{"formula": "SiO2 on Si0.75Ge0.25(001) coherently strained to Si", "case": "Si dangling bond (backed by two Si and one Ge, a model of the Pb1 centre) near the interface, 1.0 Å into the Si0.75Ge0.25 from interface 1, total charge 0, reaction: Si-H + NH3 → Si-NH2 + H2", "xc": "HISS", "remark": "one path at one site in one model; the bonds that change differ from those named; an end point may not be fully relaxed; the path dips below its start; not checked against measurements", "initial-state energy relative to the isolated neutral passivated site and gas-phase NH3 [eV]": 0.00}